Calculations on ordered MnCoNiGe0.25Si0.75 (space group P-43m) with r²SCAN yield a largest atomic moment of 3.59 μB, a magnetisation of 1.49 T, a size of the spin polarisation at Fermi level of 1 % and a lead of parallel spins over the best other order of 70 meV per magnetic atom.
Calculations on Ba3Sr2BiCuTi5O18 (space group P3m1) with r²SCAN yield a density of 6.10 g/cm³ and a cohesive energy of 5.99 eV/atom.